DFT results

CuKO2 in No. 63, non-spin-polarized; r2SCAN; mass density 3.24 g/cm3; atomisation energy per atom 3.77 eV atom⁻¹
Bi3TlNi in No. 194; r2SCAN; mass density 10.70 g/cm3; decomposition energy ΔEd (compound minus competing phases) 109 meV/atom; atomisation energy per atom 2.62 eV atom⁻¹; density of states at the Fermi level 0.66 per eV per atom
HfNi5 in P6/mmm; PBE; mass density 10.23 g/cm3; decomposition energy ΔEd (compound minus competing phases) 59 meV/atom; atomisation energy per atom 5.32 eV atom⁻¹; density of states at the Fermi level 1.07 per eV per atom
ScVO(BO3) in Pnma; r2SCAN; mass density 3.86 g/cm3; atomisation energy per atom 6.71 eV atom⁻¹